Computed values

We ran hybrid DFT (HSE06) on the CoTiGe (100) surface (space group Pnma, #62) (12.3-Å-thick slab) (remark: doubtful: it includes the strain energy of another functional's geometry) and found that its surface energy γ is 2.2 J/m².

We ran hybrid DFT (HSE06) on the rubidium calcium chloride (100) surface (space group P4/mbm, #127) (3.7-Å-thick slab) and found that its surface energy γ is 0.3 J/m².

We ran SevenNet-0 (machine-learned potential) on the (110) surface of TiS (space group I41md) (11.3 Å film) and found that its surface energy γ is 0.8 J/m².

When the HNiOCl (010) surface (space group R3m, #160) (9.7-Å-thick slab) is calculated with DFT (r2SCAN), the surface energy γ is 0.4 J/m².

When the InPt3Rh (001) surface (space group Cmcm, #63) (7.9-Å-thick slab) is calculated with r2SCAN+D3(BJ)-ATM, the surface energy γ is 2.1 J/m².

When the (110) surface of NbPd3Zn2 (space group P4/mmm) (6.0 Å film) is calculated with PET-OMAD-S (machine-learned potential), the surface energy γ is 1.8 J/m².

When the CuBSSe (010) surface (space group Cc, #9) (3.6-Å-thick slab) is calculated with PBEsol+D3(BJ) (remark: doubtful: it includes the strain energy of another functional's geometry), the surface energy γ is 0.7 J/m².

When the InBP2 (11-20) surface (space group P3m1, #156) (9.0-Å-thick slab) is calculated with PET-OMat-S (machine-learned potential), the surface energy γ is -0.1 J/m².

When the BiInAuNi3 (11-20) surface (space group P3m1, #156) (6.6-Å-thick slab) is calculated with DFT (r2SCAN), the surface energy γ is 0.8 J/m².

We ran DFT (r2SCAN) on the InCuPtHf (110) surface (space group F-43m, #216) (6.8-Å-thick slab) and found that its surface energy γ is 1.5 J/m².

When the Ca2RbCl5 (100) surface (space group Immm, #71) (6.3-Å-thick slab) is calculated with DFT (PBEsol), the surface energy γ is 0.3 J/m².

We ran DFT (r2SCAN) on the anticotunnite magnesium silicide (001) surface (4.0-Å-thick slab) and found that its surface energy γ is 0.7 J/m².

We ran SevenNet-l3i5 (machine-learned potential) on the GaAuCa2 (010) surface (space group Amm2, #38) (4.1-Å-thick slab) and found that its surface energy γ is 0.5 J/m².

We ran r2SCAN+D4 on the Zn3Cd2S2Se3 (11-20) surface (space group R3m, #160) (8.0-Å-thick slab) and found that its surface energy γ is 0.5 J/m².

When the Y3Mg2 (101) surface (space group P4/mmm, #123) (10.9-Å-thick slab) is calculated with PET-MAD-S 1.6 (machine-learned potential), the surface energy γ is 1.1 J/m².

When the MoTiSi (10-10) surface (space group P-62m, #189) (5.9-Å-thick slab) is calculated with hybrid DFT (HSE06) (remark: doubtful: it includes the strain energy of another functional's geometry), the surface energy γ is 2.6 J/m².

When the (11-20) surface of RuCoNi2 (space group R-3m) (6.3 Å film) is calculated with hybrid DFT (HSE06) (remark: doubtful: it includes the strain energy of another functional's geometry), the surface energy γ is 1.5 J/m².

When the Mo5W6Nb (001) surface (space group Immm, #71) (13.4-Å-thick slab) is calculated with DFT (r2SCAN), the surface energy γ is 3.3 J/m².

We ran BLYP on the MoVNb2 (110) surface (space group Fm-3m, #225) (8.9-Å-thick slab) (remark: doubtful: it includes the strain energy of another functional's geometry) and found that its surface energy γ is 1.9 J/m².

We ran DFT (r2SCAN) on the V2CGe (11-20) surface (space group R3m, #160) (4.4-Å-thick slab) (remark: doubtful: the cells may be in different spin or electronic states, so their differences needn't come from the stated change) and found that its surface energy γ is 2.5 J/m².

We ran hybrid DFT (HSE06) on the (010) surface of HfNbTi2C4 (space group Cm) (7.8 Å film) (remark: doubtful: it includes the strain energy of another functional's geometry) and found that its surface energy γ is 3.8 J/m².

When the AlRu2Ce2 (010) surface (space group Cmce, #64) (9.9-Å-thick slab) is calculated with SG4 (remark: doubtful: it includes the strain energy of another functional's geometry), the surface energy γ is 1.5 J/m².

When the (010) surface of SrScAgSeTe2 (space group Cmcm) (14.1 Å film) is calculated with hybrid DFT (HSE06), the surface energy γ is 0.6 J/m².

We ran r2SCAN+SOC on the Mo13W2 (110) surface (space group P-1, #2) (8.4-Å-thick slab) (remark: doubtful: it includes the strain energy of another functional's geometry) and found that its surface energy γ is 3.5 J/m².

When the SnGe4Te5 (010) surface (space group Cm, #8) (4.2-Å-thick slab) is calculated with PET-OMat-S (machine-learned potential), the surface energy γ is 0.2 J/m².

When the MoZrN (100) surface (space group P4/nmm, #129) (8.0-Å-thick slab) is calculated with DFT (r2SCAN), the surface energy γ is 3.1 J/m².

When the (11-20) surface of RbErO2 (space group R-3m) (5.2 Å film) is calculated with DFT (PBEsol), the surface energy γ is 1.1 J/m².

When the Al2Ga3P4Sb (010) surface (space group Imm2, #44) (5.9-Å-thick slab) is calculated with DFT (LDA) (remark: doubtful: it includes the strain energy of another functional's geometry), the surface energy γ is 1.0 J/m².

We ran WC on the InNiY (10-10) surface (space group P-62m, #189) (6.4-Å-thick slab) (remark: doubtful: it includes the strain energy of another functional's geometry) and found that its surface energy γ is 1.7 J/m².

We ran hybrid DFT (HSE06) on the (11-20) surface of NaGaSi (space group P63/mmc) (8.2 Å film) (remark: doubtful: it includes the strain energy of another functional's geometry) and found that its surface energy γ is 0.9 J/m².

When the (110) surface of Fe3Pt2Ni5 (space group P4/mmm) (5.5 Å film) is calculated with DFT (PBEsol), the surface energy γ is 2.5 J/m².

When the Sn5AgSb4 (100) surface (space group I4/mmm, #139) (9.0-Å-thick slab) is calculated with DFT (PBEsol), the surface energy γ is 0.4 J/m².